Simulation summary

Crystal  Symmetry  Method  Heat of formation [eV atom⁻¹]
Ca2 Ir1 N2 Pt1  Pmmm, No. 47  DFT (r2SCAN)  -0.80
Mo4 Nb5 Ti2  C2/m, No. 12  DFT (r2SCAN)  -0.07
Tl2CuCl3F  Cmmm  DFT (r2SCAN)  -1.23
Cl6 Cu3 K1  C2/m, No. 12  r2SCAN+U  -1.00
Au1 Ge1 Mg2 Sr1  I4mm, No. 107  DFT (r2SCAN)  -0.62
Nb4 Sb2 Si1  I4/mcm, No. 140  DFT (r2SCAN)  -0.53
Mn1 Si1 Tb1  P4/nmm, No. 129  DFT (r2SCAN)  -0.67
H2 I1 K1 S1  Pmma, No. 51  r2SCAN+rVV10  -0.75
Ag2 F8 In1 Na1  I422, No. 97  DFT (r2SCAN)  -2.11
Ca2 Ga3 Pd4 Si1  P-4m2, No. 115  DFT (r2SCAN)  -0.75
Cd1 K1 Te3 Y1  Cmcm, No. 63  r2SCAN+rVV10  -1.26
C22H16O  P-1, No. 2  r2SCAN+rVV10  -0.03
Ba1 Cu2 Eu1 P2  P-3m1, No. 164  DFT (r2SCAN)  -0.95
Ca1 Rh1 Sb1  Pnma, No. 62  DFT (r2SCAN)  -0.90
Ga2 S2 Se2 Sr1  Cccm, No. 66  r2SCAN+rVV10  -1.30
diphosphorus tetrabromide  P-1, No. 2  r2SCAN+rVV10  -0.34